Calculated properties

InNi2Sb in Pmn2_1, No. 31, ε_[010] = -2%, uniaxial by PBEsol => cell parameter a 3.856 Å, unit-cell edge length b 5.976 Å, c-axis lattice parameter 5.565 Å, ρ 9.166 g cm⁻³, average nearest-neighbor distance 2.547 Å, shortest Sb–X distance (X in the first shell) 2.492 Å
InYN2 in R-3m, No. 166, P = 1.5 GPa by PBEsol => cell parameter a 3.398 Å, c-axis lattice parameter 15.91 Å, ρ 7.254 g cm⁻³, average nearest-neighbor distance 2.367 Å, shortest Y–X distance (X in the first shell) 2.371 Å, longest Y bond length in the first coordination shell 2.371 Å
Ni2PtFe3 in C2/m, No. 12, +1% equibiaxial strain in (001) by PBE => cell parameter a 8.299 Å, unit-cell edge length b 3.678 Å, c-axis lattice parameter 5.159 Å, ρ 10.75 g cm⁻³, average nearest-neighbor distance 2.523 Å, shortest Fe–X distance (X in the first shell) 2.503 Å
Sn3S4Se2, isolated sheet, +1.5% in-plane uniaxial strain perpendicular to the shortest lattice vector by PBEsol => cell parameter a 3.686 Å, unit-cell edge length b 19.45 Å, average nearest-neighbor distance 2.603 Å, thickness between the outermost atoms 3.251 Å, shortest Sn–X distance (X in the first shell) 2.576 Å, longest Sn bond length in the first coordination shell 2.713 Å
InGa3As2Sb2 in Pm, -1% biaxial strain in the (001) plane by PBE => cell parameter a 7.417 Å, unit-cell edge length b 4.262 Å, c-axis lattice parameter 7.526 Å, ρ 5.304 g cm⁻³, average nearest-neighbor distance 2.581 Å, shortest Ga–X distance (X in the first shell) 2.533 Å
MnFeNaO4 in Imma, No. 74 by PBE => cell parameter a 5.934 Å, unit-cell edge length b 6.115 Å, c-axis lattice parameter 8.779 Å, ρ 4.123 g cm⁻³, average nearest-neighbor distance 1.977 Å, shortest Na–X distance (X in the first shell) 2.151 Å
EuPdAl4 in Pmma by PBE+U => cell parameter a 7.850 Å, unit-cell edge length b 4.171 Å, c-axis lattice parameter 7.169 Å
Sn3GeO8 in C2/m, +1% biaxial strain in the (001) plane by PBEsol => cell parameter a 9.405 Å, unit-cell edge length b 6.340 Å, c-axis lattice parameter 4.652 Å, ρ 6.665 g cm⁻³, average nearest-neighbor distance 1.974 Å, shortest Ge–X distance (X in the first shell) 1.931 Å